K₃AuSe₂ (space group R-3c), neutral Au monovacancy, calculated in a cell of 24 atoms
functional: optPBE-vdW
net magnetic moment of the simulation cell (spin only): 1.001 μ_B
highest spin moment of any atom: 0.250 μ_B

SiN₂ (space group Pa-3), Sb incorporated on the Si sublattice, sublattice concentration 1/8
functional: TASK
net magnetic moment of the simulation cell (spin only): 1 μ_B
highest spin moment of any atom: 0.252 μ_B

β-Si3N4 (space group P63/m), Al substituting for Si, 1 in 12
functional: HSE03
remark: doubtful
net magnetic moment of the simulation cell (spin only): 0.500 μ_B
highest spin moment of any atom: 0.231 μ_B

Sr2SnF8 (space group C2/m), Nb substituting for Sn, 1 in 4
functional: GGA-PBEsol
net magnetic moment of the simulation cell (spin only): 1 μ_B

AgGaPtO4 (space group Imma), Mn substituting for Ag, 1 in 4
functional: SOGGA11
remark: doubtful: the moment doesn't fit the electron count, so bands are partly filled on this k-mesh
net magnetic moment of the simulation cell (spin only): 4.263 μ_B
highest spin moment of any atom: 4.385 μ_B

Magnéli phase Ti₅O₉, Mn incorporated on the Ti sublattice (site 1 of 6), sublattice concentration 1/10
functional: HSE12s
net magnetic moment of the simulation cell (spin only): 7 μ_B
highest spin moment of any atom: 4.227 μ_B

ScAuO₃ (space group Cmmm), neutral Au self-interstitial, calculated in a cell of 30 atoms
functional: r²SCAN
net magnetic moment of the simulation cell (spin only): 1 μ_B
highest spin moment of any atom: 0.243 μ_B

Sr₆TiO₈ (space group Fm-3m), K incorporated on the Sr sublattice, sublattice concentration 1/12
functional: DD-r²SCANH
remark: doubtful
net magnetic moment of the simulation cell (spin only): 1 μ_B

Hg2ZnSe3 (space group P3m1), neutral Hg vacancy (site 1 of 2), 24-atom cell
functional: OFR2
remark: doubtful: the moment doesn't fit the electron count, so bands are partly filled on this k-mesh
net magnetic moment of the simulation cell (spin only): 0.750 μ_B
highest spin moment of any atom: 0.088 μ_B

CdI2-type HfS₂, Ge incorporated on the S sublattice, Ge doping level: 5.56%
functional: r²SCAN
remark: doubtful: the moment doesn't fit the electron count, so bands are partly filled on this k-mesh
net magnetic moment of the simulation cell (spin only): 1.482 μ_B
highest spin moment of any atom: 0.430 μ_B

Cs5Nb2S4Cl9 (space group Immm), Zr substituting for Nb, 1 in 4
functional: r²SCAN+D3(BJ)-ATM
net magnetic moment of the simulation cell (spin only): 1 μ_B
highest spin moment of any atom: 0.586 μ_B

theta-Al₂O₃ (space group C2/m), Mg incorporated on the Al sublattice (6-fold site), sublattice concentration 1/12
functional: r²SCAN
net magnetic moment of the simulation cell (spin only): 1 μ_B
highest spin moment of any atom: 0.122 μ_B

c-Na₃PSe₄, Sb incorporated on the Se sublattice, sublattice concentration 1/16
functional: r²SCAN+D3(BJ)
net magnetic moment of the simulation cell (spin only): 1 μ_B
highest spin moment of any atom: 0.277 μ_B

Ni2SiO4 (space group Fd-3m), P substituting for Si, 1 in 8
functional: HLE16
net magnetic moment of the simulation cell (spin only): 31 μ_B
highest spin moment of any atom: 1.478 μ_B

InGa3S4 (space group R3m), Sn substituting for Ga (site 1 of 3), 1 in 12
functional: rVV10
remark: doubtful: the moment doesn't fit the electron count, so bands are partly filled on this k-mesh
net magnetic moment of the simulation cell (spin only): 0.556 μ_B
highest spin moment of any atom: 0.070 μ_B

TiTa₃O₆ (space group R-3), neutral H interstitial, calculated in a cell of 40 atoms
functional: HSE
remark: doubtful: the k-mesh, or the interpolation on it, may be too coarse
net magnetic moment of the simulation cell (spin only): 0.500 μ_B
highest spin moment of any atom: 0.215 μ_B

cubic ZrV₂O₇ (space group Pa-3), Ir incorporated on the Zr sublattice, sublattice concentration 1/4
functional: r²SCAN+D3(BJ)
net magnetic moment of the simulation cell (spin only): 1 μ_B
highest spin moment of any atom: 0.483 μ_B

Ca2Ti3O8 (space group C2/m), Sc substituting for Ca, 1 in 8
functional: HSE
remark: doubtful
net magnetic moment of the simulation cell (spin only): 0.000 μ_B
highest spin moment of any atom: 0.000 μ_B

SrCaMnO4 (space group I4mm), neutral Sr vacancy, 28-atom cell
functional: r²SCAN+rVV10
net magnetic moment of the simulation cell (spin only): 0.050 μ_B
highest spin moment of any atom: 2.464 μ_B

Mn₃WO₆ (space group R-3), neutral Mn antisite on the W site (site 1 of 2), calculated in a cell of 40 atoms
functional: Hartree-Fock
remark: not the ground state
net magnetic moment of the simulation cell (spin only): 61 μ_B
highest spin moment of any atom: 4.526 μ_B

Y₂Sc₅InN₈ (space group C2/m), neutral Sc monovacancy (site 3 of 3), calculated in a cell of 32 atoms
functional: HSE
remark: doubtful: the moment doesn't fit the electron count, so bands are partly filled on this k-mesh
net magnetic moment of the simulation cell (spin only): 2 μ_B
highest spin moment of any atom: 0.488 μ_B

CrAuF₆ (space group R-3), neutral Cr monovacancy, calculated in a cell of 32 atoms
functional: r²SCAN+rVV10
net magnetic moment of the simulation cell (spin only): 4 μ_B
highest spin moment of any atom: 2.049 μ_B

ScCo (space group Pm-3m), W substituting for Sc, 1 in 16
functional: AM05
remark: doubtful: the moment doesn't fit the electron count, so bands are partly filled on this k-mesh
net magnetic moment of the simulation cell (spin only): 3.519 μ_B
highest spin moment of any atom: 0.368 μ_B

defect chalcopyrite MnGa₂Se₄, Ge incorporated on the Ga sublattice (site 2 of 2), Ge doping level: 25%
functional: r²SCAN
net magnetic moment of the simulation cell (spin only): 9.083 μ_B
highest spin moment of any atom: 4.364 μ_B

Ca₆TiO₈ (space group Fm-3m), N incorporated on the O sublattice (5-fold site), N doping level: 12.5%
functional: MS-PBEl
net magnetic moment of the simulation cell (spin only): 1 μ_B

Ba₃CaGe₂O₈ (space group P-3m1), Cl incorporated on the O sublattice (2-fold site), sublattice concentration 1/16
functional: GGA-PBEsol
net magnetic moment of the simulation cell (spin only): 1 μ_B
highest spin moment of any atom: 0.282 μ_B

rhombohedral BiFeO₃ (space group R3c), Ni incorporated on the Fe sublattice, sublattice concentration 1/6
functional: GGA-PBEsol
net magnetic moment of the simulation cell (spin only): 1.991 μ_B
highest spin moment of any atom: 3.592 μ_B

La2C2N4O (space group C2/c), Br substituting for O, 1 in 6
functional: vdW-DF-C09
net magnetic moment of the simulation cell (spin only): 1 μ_B
highest spin moment of any atom: 0.198 μ_B

Sr₂HFCl₂ (space group P-4m2), Se incorporated on the Cl sublattice, sublattice concentration 1/16
functional: r²SCAN
net magnetic moment of the simulation cell (spin only): 1 μ_B

KSrBrI2 (space group Cmcm), neutral Sr-on-I antisite, 30-atom cell
functional: r²SCAN
net magnetic moment of the simulation cell (spin only): 1 μ_B
highest spin moment of any atom: 0.163 μ_B

Li2MnSnSe4 (space group I-4), Ag substituting for Mn, 1 in 4
functional: HSE
remark: doubtful: the k-mesh, or the interpolation on it, may be too coarse
net magnetic moment of the simulation cell (spin only): 4 μ_B

chalcopyrite CuAlSe₂, Sc incorporated on the Cu sublattice, sublattice concentration 1/8
functional: GGA-PBEsol
remark: doubtful: the moment doesn't fit the electron count, so bands are partly filled on this k-mesh
net magnetic moment of the simulation cell (spin only): 1.555 μ_B
highest spin moment of any atom: 0.601 μ_B